Simulation summary

With HSE06 ΔSCF, we obtain for a Si atom (bonded to 3 O at 1.60 to 1.63 Å and 1 N at 1.80 Å; bonded to the added N; 1.3 Å into the amorphous SiO2 from the interface) at an O vacancy with added N (charge +2; spin moment 1 μB; 0.3 Å into the amorphous SiO2 from the interface) in a stack of monoclinic HfO2(001) on amorphous SiO2 (remark: atoms' shifts narrowly missed their lab check; one small model of the interface; the mean of any spin-split line; includes a wider rearrangement of the stack; atoms move off their sites; the frozen core made Si's shifts 12% too large in test molecules) a Si 2p core-electron binding energy shift (ΔCEBE), zeroed at the interior average of the amorphous SiO2 film without the defect of 0.25 eV. With r2SCAN+rVV10 on r2SCAN geometries, we obtain for one impact of a neutral 25 eV Ar atom on α-quartz SiO2(0001) with 9.7 geminal silanols per nm², after adding 2.8 HF per nm² (incident along the normal, on a line that passes 1.49 Å from H 2.4 Å above the top and 1.65 Å from O 1.6 Å above the top, slab at 0 K) (remark: not checked against measurements; a longer run might end differently; one trajectory, not a mean) a residual energy change ΔE (relaxed slab and departed species at rest minus unperturbed slab and free projectile) of 1.46 eV. Calculations on a Zn atom (with a share of the trapped electrons; neighbours O at 1.94, 2.05 and 2.08 Å; nearest metal Zn at 2.41 Å; 1.74 Å from the defect) at an O vacancy with one H 3.7 Å away (charge -1; as H on metal; the missing O was bonded to 1 In and 2 Zn; the metals nearest to the vacant site are Zn at 1.7 Å, In at 1.8 Å, Zn at 1.8 Å, Zn at 3.0 Å and In at 3.4 Å) in amorphous InZnO_x (In/Zn = 2/1) with DFT-r2SCAN (remark: a learned potential made the glass; it may ionize in a larger cell; metals trap two of the electrons, and in HSE06 such forms are almost never as stable as charge +1) yield an increase in s-electron count within the atomic sphere relative to the same atom without the defect of 0.06. With rev-vdW-DF2//r2SCAN+rVV10, we obtain for NO on the bare (110) surface of rutile SnO2 (non-dissociative adsorption, θ = 0.78 nm⁻²) (remark: not checked against measurements; a self-trapped state could be lower; the gap nearly closes, so it's sensitive to the cell and method; depends on the slab's thickness) a ΔE_ads (negative means binding) of -0.99 eV. With DD-PBE0 on HSE06 geometries, we obtain for a Vac_O-W_Hf pair in ordered Hf0.5Zr0.5O2 (space group Pc) (polar orthorhombic phase, Hf and Zr in alternate (001) planes, charge +1, spin 1/2, on the O site with 2 Hf and 2 Zr at a mean 2.19 Å, about C1 symmetry, nucleus: W with 6 O at 1.94 to 2.16 Å, part of the defect and with the most spin) a net spin within the atom's Voronoi cell of 0.816 electrons. Calculations on the gas-phase dissociation Hf(OMe)4(NMe3) → Hf(OMe)3(NMe3) + OCH3 with ωB97M-V//ωB97X-D3(BJ) (remark: not checked against measurements) yield a bond dissociation energy at 0 K of 5.19 eV. With DFT (LDA), we obtain for GaN in the flat-layer P6_3/mmc-type hexagonal structure (planarity imposed), with Sr on 12.5% and Sn on 12.5% of cation sites (zero pressure, one Ga36Sr6Sn6N48 SQS) (remark: not checked against measurements) a total energy relative to the wurtzite structure of 369.6 meV per formula unit. With DFT-HSE06, we obtain for an O vacancy with added H and F near the interface of orthorhombic Hf0.5Zr0.5O2(100) on amorphous SiO2 (d = 0.7 Å from interface 1, in the o-Hf0.5Zr0.5O2 region) (remark: one site in one model) a net spin polarization N↑ − N↓ in charge state -2 of 0.00 μ_B. With HSE06 on r2SCAN+rVV10 geometries, we obtain for polar orthorhombic (Pca21) Hf0.5Zr0.5O2 with Sr on 3.12% of the cation sites and W on 3.12% of the cation sites (stress-free, one quasi-random Hf15Zr15SrWO64 cell, uniform polarization reversal with the polar and spacer layers swapping roles) (remark: not checked against measurements) a polarization switching barrier of 42.9 meV per formula unit. Calculations on an ordered monolayer of the thiol C8H18S (R-SH → RS* + ½ H2, R = octyl) on bare Ni(111) (5.5 molecules per nm², 2 per cell) with r2SCAN+rVV10 on rev-vdW-DF2 geometries (remark: not checked against measurements) yield a SAM formation energy per molecule vs the unfunctionalized surface and gas-phase precursor (negative if exothermic) of -2.43 eV and a φ (uncoated substrate) of 5.02 eV. Calculations on a surface Ni atom (bonded to 4 Si, and to Sn of the adsorbate; 0.1 Å above the adsorbate-free surface's top heavy atom) beside reacted Sn(NMe2)4 (split into C6H18N3Sn (on Ni and Si) and C2H6N (on Si)) on bare, unpassivated NiSi(010) (space group No. 62, Pnma setting, b shortest) (surface coverage 0.44 nm⁻²) with RPBE ΔSCF on r2SCAN+rVV10 geometries (remark: its lab check passed, but had no case like this; the thin slab distorts; the surface is metastable, as it has a lower form; its calibration, in a metal, may not carry over; other products may be lower) yield an E_B(Ni 2p3/2) (E_F = 0, calibrated to one experimental line) of 853.17 eV. With rev-vdW-DF2, we obtain for the band of the free N-H stretch of hydrogen-bonded NH2 bonded to Hf and Si (one mode per cell) at the reacting site after the step N-HfCl2(NH2)* + NH3 → N-HfCl(NH2)2* + HCl (earlier: HfCl4 binds at N-H and loses Cl as HCl, then NH3 replaces the grafted group's Cl with NH2, releasing HCl) on β-Si3N4(0001) with surface densities of 6.0 nm⁻² for NH2 and 6.0 nm⁻² for NH (computational cell 1.5 nm² in area) (remark: such values missed their lab check in r2SCAN+rVV10; the product may have lower forms) a vibrational frequency in the harmonic approximation of 3351 cm^-1. Calculations on the gas-phase dissociative electron attachment e⁻ + BMe2(NC4H8) → BMe2 + NC4H8⁻ (ligand: pyrrolidino) with ωB97M-V//ωB97X-D3(BJ) (remark: not checked against measurements) yield a thermodynamic threshold (T = 0 K) of 4.86 eV. With r2SCAN on HSE06 geometries, we obtain for a Sn_Ga-O_As pair in GaAs (charge +1, spin 1/2, about C3v symmetry, nucleus: O with 3 Ga at 2.02 to 2.03 Å, part of the defect, 2.97 Å from the atom with the most spin) (remark: this charge is never the stable one; in a test radical the isotropic part was over 25% off the all-electron value) a ¹⁷O hyperfine coupling (A_xx + A_yy + A_zz)/3 of -83.3 MHz and a ¹⁷O dipolar hyperfine coupling T (A∥ = a_iso + 2T) of -11.2 MHz. Calculations on the reaction SiH2(SiH3)-SiH3 + F⁻ (Si-Si cleavage, aqueous, Si cluster model) (no further explicit waters, etchant at 1 mol/L, associative path) with ωB97M-V/SMD//B3LYP-D4 (remark: this method missed its lab check; no saddle was found, so a constrained structure stands in for it; with so few waters the separated reactants lie too high, so the etchant seems too reactive) yield a Gibbs free energy of the first transition state (Si-F bond formation) relative to the separated reactants at 25 °C of 0.6 kJ mol⁻¹ and a Gibbs free energy of TS2 (Si–Si bond cleavage) relative to the separated reactants at 25 °C of 24.4 kJ mol⁻¹. With DFT-HSE06, we obtain for Pca2₁ Hf0.5Zr0.5O2 with 6.25% K on cation sites, compensated by vacancies on 4.69% of O sites (mechanically free, single Hf15Zr15K2O61 SQS, monodomain, long axis as 1, polarization as 3, sign of P taken from the fluorite reference) (remark: not checked against measurements; a more distorted form of the stress-free polar phase is lower) an elastic stiffness constant C11 of 330 GPa, an elastic stiffness constant C22 of 334 GPa, an elastic stiffness constant C33 of 344 GPa, an elastic stiffness constant C23 of 114 GPa, an elastic stiffness constant C13 of 101 GPa and an elastic stiffness constant C12 of 124 GPa.